DFT results

| formula | space group | functional | result |
|---|---|---|---|
| SrPd4BiAs2 | P4/mmm | r2SCAN meta-GGA | number of 4d electrons per palladium atom in filled states 9.4; centroid of the occupied Pd 4d PDOS (EF = 0) -3.08 eV; number of 6s electrons per bismuth atom in filled states 1.7; centroid of the occupied Bi 6s PDOS (EF = 0) -11.52 eV; number of 6p electrons per bismuth atom in filled states 3.3; centroid of the occupied Bi 6p PDOS (EF = 0) -3.76 eV |
| Rh3Pt4 | Immm | r2SCAN meta-GGA | number of 4d electrons per rhodium atom in filled states 8.2; centroid of the occupied Rh 4d PDOS (EF = 0) -2.79 eV; number of 5d electrons per platinum atom in filled states 8.9; centroid of the occupied Pt 5d PDOS (EF = 0) -3.73 eV |
| Nb12NiIn3 | Pmmm | r2SCAN meta-GGA | number of 4d electrons per niobium atom in filled states 4.3; centroid of the occupied Nb 4d PDOS (EF = 0) -1.89 eV; number of 3d electrons per nickel atom in filled states 8.7; centroid of the occupied Ni 3d PDOS (EF = 0) -2.25 eV; number of 5s electrons per indium atom in filled states 1.0; centroid of the occupied In 5s PDOS (EF = 0) -6.58 eV |
| Sr3In4Pb | Cmcm | r2SCAN meta-GGA | number of 5s electrons per indium atom in filled states 1.2; centroid of the occupied In 5s PDOS (EF = 0) -5.95 eV; number of 5p electrons per indium atom in filled states 2.5; centroid of the occupied In 5p PDOS (EF = 0) -2.63 eV; number of 6s electrons per lead atom in filled states 1.7; centroid of the occupied Pb 6s PDOS (EF = 0) -8.90 eV |
| CdIn4Sb4S | R3m | r2SCAN+rVV10 | number of 4d electrons per cadmium atom in filled states 10; centroid of the occupied Cd 4d PDOS (EF = 0) -9.01 eV; number of 5s electrons per indium atom in filled states 1.1; centroid of the occupied In 5s PDOS (EF = 0) -6.19 eV; number of 5p electrons per indium atom in filled states 1.8; number of 5s electrons per antimony atom in filled states 1.5 |
| Ca5Ga2Sn5 | C2/m | r2SCAN meta-GGA | number of 5p electrons per tin atom in filled states 3.4; centroid of the occupied Sn 5p PDOS (EF = 0) -2.11 eV |
| Ca3MgNi8 | R3m | r2SCAN meta-GGA | number of 3d electrons per nickel atom in filled states 9.0; centroid of the occupied Ni 3d PDOS (EF = 0) -1.72 eV |
| C6H19N4O7P | P21 | r2SCAN+rVV10 | number of 2p electrons per carbon atom in filled states 2.6; DOS-weighted average of E − E_VBM over occupied C 2p states -4.69 eV; number of 1s electrons per hydrogen atom in filled states 0.5; DOS-weighted average of E − E_VBM over occupied H 1s states -5.88 eV; number of 3p electrons per phosphorus atom in filled states 1.1; DOS-weighted average of E − E_VBM over occupied P 3p states -5.25 eV |
| Cs4NiP2S8 | P-1 | r2SCAN+rVV10 | number of 5p electrons per cesium atom in filled states 6.0; DOS-weighted average of E − E_VBM over occupied Cs 5p states -8.10 eV; number of 3d electrons per nickel atom in filled states 8.7; DOS-weighted average of E − E_VBM over occupied Ni 3d states -1.08 eV; number of 3p electrons per phosphorus atom in filled states 2.8; number of 3p electrons per sulfur atom in filled states 4.7 |
| CrNiRh2 | I4/mmm | r2SCAN meta-GGA | number of 3d electrons per chromium atom in filled states 4.9; centroid of the occupied Cr 3d PDOS (EF = 0) -2.17 eV; number of 3d electrons per nickel atom in filled states 8.7; centroid of the occupied Ni 3d PDOS (EF = 0) -2.08 eV; number of 4d electrons per rhodium atom in filled states 8.3; centroid of the occupied Rh 4d PDOS (EF = 0) -2.91 eV |
| Ag5AsSe6 | C2/m | r2SCAN meta-GGA | number of 4d electrons per silver atom in filled states 9.7; centroid of the occupied Ag 4d PDOS (EF = 0) -4.12 eV; number of 4s electrons per arsenic atom in filled states 1.9; centroid of the occupied As 4s PDOS (EF = 0) -10.69 eV; number of 4p electrons per arsenic atom in filled states 2.8; number of 4p electrons per selenium atom in filled states 4.6 |
| LiCaAlN2 | P21/c | r2SCAN meta-GGA | number of 3p electrons per aluminum atom in filled states 0.9; DOS-weighted average of E − E_VBM over occupied Al 3p states -2.55 eV; number of 2p electrons per nitrogen atom in filled states 4.7; DOS-weighted average of E − E_VBM over occupied N 2p states -1.55 eV |
| GdCuS2 | P21/c | r2SCAN meta-GGA | number of 5d electrons per gadolinium atom in filled states 1.9; number of 4f electrons per gadolinium atom in filled states 7.1; DOS-weighted average of E − E_VBM over occupied Gd 4f states -5.06 eV; number of 3d electrons per copper atom in filled states 9.7; DOS-weighted average of E − E_VBM over occupied Cu 3d states -2.12 eV; number of 3p electrons per sulfur atom in filled states 4.8 |
| Pd3Ag13 | Amm2 | r2SCAN meta-GGA | number of 4d electrons per palladium atom in filled states 9.6; centroid of the occupied Pd 4d PDOS (EF = 0) -2.10 eV; number of 4d electrons per silver atom in filled states 9.9; centroid of the occupied Ag 4d PDOS (EF = 0) -4.62 eV |
| Rb2HgZn2Br6 | P-1 | r2SCAN+rVV10 | number of 4p electrons per bromine atom in filled states 5.7; DOS-weighted average of E − E_VBM over occupied Br 4p states -1.94 eV |
| TaNbRh2 | P4/mmm | r2SCAN meta-GGA | number of 5d electrons per tantalum atom in filled states 3.8; centroid of the occupied Ta 5d PDOS (EF = 0) -2.56 eV; number of 4d electrons per niobium atom in filled states 4.2; centroid of the occupied Nb 4d PDOS (EF = 0) -2.54 eV; number of 4d electrons per rhodium atom in filled states 8.2; centroid of the occupied Rh 4d PDOS (EF = 0) -3.07 eV |
| CsP4H7 | P1 | r2SCAN meta-GGA | number of 5p electrons per cesium atom in filled states 6.0; DOS-weighted average of E − E_VBM over occupied Cs 5p states -8.97 eV; number of 3p electrons per phosphorus atom in filled states 3.5; DOS-weighted average of E − E_VBM over occupied P 3p states -3.82 eV; number of 1s electrons per hydrogen atom in filled states 0.9; DOS-weighted average of E − E_VBM over occupied H 1s states -6.02 eV |
| C14H14B2N2O12Pt | P-1 | r2SCAN+rVV10 | number of 2p electrons per boron atom in filled states 1.3; DOS-weighted average of E − E_VBM over occupied B 2p states -5.48 eV; number of 2p electrons per carbon atom in filled states 2.3; DOS-weighted average of E − E_VBM over occupied C 2p states -5.65 eV; number of 2p electrons per oxygen atom in filled states 4.7; DOS-weighted average of E − E_VBM over occupied O 2p states -4.89 eV |
| Na2MgRhO4 | P2/m | r2SCAN meta-GGA | number of 4d electrons per rhodium atom in filled states 7.0; centroid of the occupied Rh 4d PDOS (EF = 0) -3.29 eV; number of 2p electrons per oxygen atom in filled states 5.1; centroid of the occupied O 2p PDOS (EF = 0) -3.32 eV |
| NaGdRhH6 | F-43m | r2SCAN meta-GGA | number of 5d electrons per gadolinium atom in filled states 1.9; centroid of the occupied Gd 5d PDOS (EF = 0) -4.84 eV; number of 4f electrons per gadolinium atom in filled states 7.1; centroid of the occupied Gd 4f PDOS (EF = 0) -6.54 eV; number of 4d electrons per rhodium atom in filled states 8.3; centroid of the occupied Rh 4d PDOS (EF = 0) -4.81 eV |
| CrRuRh4 | C2/m | r2SCAN meta-GGA | number of 3d electrons per chromium atom in filled states 4.9; centroid of the occupied Cr 3d PDOS (EF = 0) -2.29 eV; number of 4d electrons per ruthenium atom in filled states 7.2; centroid of the occupied Ru 4d PDOS (EF = 0) -3.00 eV; number of 4d electrons per rhodium atom in filled states 8.2; centroid of the occupied Rh 4d PDOS (EF = 0) -3.08 eV |
| La4Pt2In5 | P2/m | r2SCAN meta-GGA | number of 5s electrons per indium atom in filled states 1.2; centroid of the occupied In 5s PDOS (EF = 0) -5.30 eV; number of 5p electrons per indium atom in filled states 1.9; centroid of the occupied In 5p PDOS (EF = 0) -2.01 eV |
| Ge2S3I2 | P-3 | r2SCAN+rVV10 | number of 4s electrons per germanium atom in filled states 1.2; DOS-weighted average of E − E_VBM over occupied Ge 4s states -9.64 eV; number of 4p electrons per germanium atom in filled states 2.2; number of 3p electrons per sulfur atom in filled states 4.5; DOS-weighted average of E − E_VBM over occupied S 3p states -2.06 eV; number of 5p electrons per iodine atom in filled states 5.1 |
| Sr2PdCu4Ge3 | P-4m2 | r2SCAN meta-GGA | number of 4p electrons per germanium atom in filled states 3.5; centroid of the occupied Ge 4p PDOS (EF = 0) -2.68 eV |
| Fe2Ni5 | C2/c | r2SCAN meta-GGA | number of 3d electrons per iron atom in filled states 6.6; centroid of the occupied Fe 3d PDOS (EF = 0) -3.46 eV; number of 3d electrons per nickel atom in filled states 8.8; centroid of the occupied Ni 3d PDOS (EF = 0) -2.43 eV |
| Ti8FeCu3 | P4/mmm | r2SCAN meta-GGA | number of 3d electrons per titanium atom in filled states 3.0; centroid of the occupied Ti 3d PDOS (EF = 0) -1.41 eV; number of 3d electrons per iron atom in filled states 7.0; centroid of the occupied Fe 3d PDOS (EF = 0) -1.82 eV; number of 3d electrons per copper atom in filled states 9.7; centroid of the occupied Cu 3d PDOS (EF = 0) -3.51 eV |
| BaAu2ZnSn | I-4m2 | r2SCAN meta-GGA | number of 5p electrons per barium atom in filled states 6.0; centroid of the occupied Ba 5p PDOS (EF = 0) -13.73 eV; number of 5d electrons per gold atom in filled states 9.7; centroid of the occupied Au 5d PDOS (EF = 0) -4.77 eV; number of 3d electrons per zinc atom in filled states 10; centroid of the occupied Zn 3d PDOS (EF = 0) -7.53 eV |
| RhGaGe | F-43m | r2SCAN meta-GGA | number of 4d electrons per rhodium atom in filled states 8.4; centroid of the occupied Rh 4d PDOS (EF = 0) -2.84 eV; number of 4s electrons per gallium atom in filled states 1.1; centroid of the occupied Ga 4s PDOS (EF = 0) -6.63 eV; number of 4p electrons per gallium atom in filled states 1.9; centroid of the occupied Ga 4p PDOS (EF = 0) -4.07 eV |
| Sr4AlIrO8 | P21/c | r2SCAN meta-GGA | number of 3p electrons per aluminum atom in filled states 0.7; centroid of the occupied Al 3p PDOS (EF = 0) -3.45 eV; number of 5d electrons per iridium atom in filled states 6.4; centroid of the occupied Ir 5d PDOS (EF = 0) -4.59 eV; number of 2p electrons per oxygen atom in filled states 5.2; centroid of the occupied O 2p PDOS (EF = 0) -3.01 eV |
| La6Sn2Ge | Amm2 | r2SCAN meta-GGA | number of 5p electrons per tin atom in filled states 2.9; centroid of the occupied Sn 5p PDOS (EF = 0) -1.60 eV; number of 4s electrons per germanium atom in filled states 1.3; centroid of the occupied Ge 4s PDOS (EF = 0) -7.96 eV; number of 4p electrons per germanium atom in filled states 2.9; centroid of the occupied Ge 4p PDOS (EF = 0) -1.87 eV |
| LaPdGa2 | Cmmm | r2SCAN meta-GGA | number of 4s electrons per gallium atom in filled states 1.1; centroid of the occupied Ga 4s PDOS (EF = 0) -6.44 eV; number of 4p electrons per gallium atom in filled states 2.1; centroid of the occupied Ga 4p PDOS (EF = 0) -2.39 eV |
| NaLi6TaO6 | R-3m | r2SCAN meta-GGA | number of 5d electrons per tantalum atom in filled states 2.4; DOS-weighted average of E − E_VBM over occupied Ta 5d states -3.32 eV; number of 2p electrons per oxygen atom in filled states 5.2; DOS-weighted average of E − E_VBM over occupied O 2p states -1.77 eV |